According to r2SCAN meta-GGA, Ir1 Rh5 Ta6 (space group Immm) has a ρλ product along the least favorable axis of 8.39 ×10⁻¹⁶ Ω m².
According to r2SCAN meta-GGA, Ca1 Ga2 Ni4 Y2 (space group C2/m) has a ρλ product along the least favorable axis of 27.5 ×10⁻¹⁶ Ω m².
At the r2SCAN+rVV10 level, Ni1 Se4 Sn1 (space group C2/m) shows a ρλ product along the least favorable axis of 235 ×10⁻¹⁶ Ω m².
According to r2SCAN meta-GGA, In2 Sc1 Zr9 (space group P4/mmm) has a ρλ product along the least favorable axis of 27.8 ×10⁻¹⁶ Ω m².
According to r2SCAN meta-GGA, Al1 Ga2 La2 (space group P4/mbm) has a ρλ product along the least favorable axis of 22.1 ×10⁻¹⁶ Ω m².
According to r2SCAN meta-GGA, Bi1 Mg2 Pd1 (space group Pmma) has a ρλ product along the least favorable axis of 20.1 ×10⁻¹⁶ Ω m².
According to r2SCAN+rVV10, Cl1 Sc1 (space group R-3m) has a ρλ product along the least favorable axis of 116 ×10⁻¹⁶ Ω m² and a transport spin polarization of 35 %.
According to r2SCAN meta-GGA, Al1 La1 Pt1 (space group P-62m) has a ρλ product along the least favorable axis of 26.8 ×10⁻¹⁶ Ω m².
According to r2SCAN+rVV10, Cr1 Pd2 Te6 (space group C2/m) has a ρλ product along the least favorable axis of 50.6 ×10⁻¹⁶ Ω m² and a transport spin polarization of 11 %.
According to r2SCAN meta-GGA, C1 O5 Sc5 (space group C2/m) has a ρλ product along the least favorable axis of 32.7 ×10⁻¹⁶ Ω m².
At the r2SCAN meta-GGA level, ordered Zr0.2Ti0.8Fe (space group P4/mmm) shows a ρλ product along the least favorable axis of 16.0 ×10⁻¹⁶ Ω m² and a transport spin polarization of 38 %.
According to r2SCAN meta-GGA, In1 La1 Pd2 (space group P63/mmc) has a ρλ product along the least favorable axis of 22.8 ×10⁻¹⁶ Ω m².
According to r2SCAN meta-GGA, ordered YAlGe0.5Si0.5 (space group Amm2) has a ρλ product along the least favorable axis of 32.6 ×10⁻¹⁶ Ω m².
According to r2SCAN meta-GGA, ordered AgTe0.5Se1.5 (space group Immm) has a ρλ product along the least favorable axis of 38.8 ×10⁻¹⁶ Ω m².
According to r2SCAN+rVV10, La2Tc2Cl (space group P63/mmc) has a ρλ product along the least favorable axis of 391 ×10⁻¹⁶ Ω m².
At the r2SCAN meta-GGA level, Ag1 C3 Sc6 (space group P21/m) shows a ρλ product along the least favorable axis of 86.7 ×10⁻¹⁶ Ω m².
At the r2SCAN meta-GGA level, Ca3 La1 Sn2 (space group Pmc21) shows a ρλ product along the least favorable axis of 106 ×10⁻¹⁶ Ω m² and a transport spin polarization of 75 %.
At the r2SCAN meta-GGA level, Al4 Hf1 V2 (space group I4/mmm) shows a ρλ product along the least favorable axis of 88.4 ×10⁻¹⁶ Ω m².
At the r2SCAN meta-GGA level, Al3 Fe2 Rh1 (space group P4/mmm) shows a ρλ product along the least favorable axis of 32.0 ×10⁻¹⁶ Ω m².
According to r2SCAN meta-GGA, YIrGa2 (space group Cmcm) has a ρλ product along the least favorable axis of 14.7 ×10⁻¹⁶ Ω m².
According to r2SCAN meta-GGA, Au5 Eu1 Ga1 (space group I-4m2) has a ρλ product along the least favorable axis of 20.4 ×10⁻¹⁶ Ω m² and a transport spin polarization of -21 %.
At the r2SCAN meta-GGA level, Al5 Mg1 Ni6 (space group Immm) shows a ρλ product along the least favorable axis of 9.10 ×10⁻¹⁶ Ω m².
According to r2SCAN+rVV10, Ba1 Cr1 K1 S4 (space group P21/m) has a ρλ product along the least favorable axis of 288 ×10⁻¹⁶ Ω m² and a transport spin polarization of 100 %.
According to r2SCAN meta-GGA, ScZrNi2Sn2 (space group R3m) has a ρλ product along the least favorable axis of 33.5 ×10⁻¹⁶ Ω m².